[Hf(C2H3O2)2(OH)2(H2O)2] in aqueous solution, pentagonal bipyramidal, singlet, ligand bound by 3 carboxyl O; ligand, in any protonation state: acetate | B3LYP-D4/C-PCM with no outer waters | highest harmonic wavenumber 3838 cm-1
amorphous Si2N2O with 1.7 NH2, 3.4 OH and 3.4 NH per nm², reaction BuSH → SBu* + H* (by S-H scission, opening one of the surface's Si-N bonds; BuSH = butanethiol), 1.18 nm² cell | r2SCAN+rVV10 (remark: one patch of a glass that a learned potential made; the slab has a lower form) | Bader charge of the reacting Si atom at the transition state 3.28 e | Bader charge of the reacting N atom at the transition state -1.81 e | Bader charge of the reacting S atom at the transition state -0.60 e | Bader charge of the reacting H atom at the transition state 0.44 e
gas-phase Si(CF3)2 fragmentation yielding Si(CF3) and CF3 | r2SCAN-D4//ωB97X-D3(BJ) (remark: not checked against measurements) | bond dissociation energy at 0 K 2.74 eV
amorphous Ga-Zn oxide (Ga:Zn = 1:1), Ga atom (bonded to 5 O at 1.86 to 2.11 Å), defect-free, quenched sample 2 | r2SCAN (remark: such values missed their lab check; a learned potential made the glass) | quadrupole coupling C_Q of ⁷¹Ga -15.0 MHz | field-gradient asymmetry η 0.32